formula & system & theory & remark & result \\
\hline
gaseous WF5(NCO)⁻ & doublet, anion of: pentafluoro(isocyanato)tungsten & ωB97X-D3(BJ) & - & maximum Hirshfeld spin population on a single F atom 0.06; Hirshfeld spin population on the isocyanato ligand 0.08 \\
gaseous WF4(OH)⁻ & triplet, anion of: tetrafluoro(hydroxo)tungsten & ωB97X-D3(BJ) & a ground state's spin is unsure & maximum Hirshfeld spin population on a single F atom 0.11; integrated spin density on the OH ligand (Hirshfeld partitioning) 0.05 \\
gaseous MoMeF2⁻ & quintet, anion of: difluoro(methyl)molybdenum & ωB97X-D3(BJ) & - & maximum Hirshfeld spin population on a single F atom 0.12 \\
gaseous CF3CH=CF2⁺ & doublet, cation of: 1,1,3,3,3-pentafluoropropene & ωB97X-D3(BJ) & - & maximum Hirshfeld spin population on a single F atom 0.07; lowest Hirshfeld spin population on one C atom that bears no H 0.03; highest Hirshfeld spin population on one C atom that bears no H 0.22; sum of Hirshfeld atomic spin populations over the CH group 0.57 \\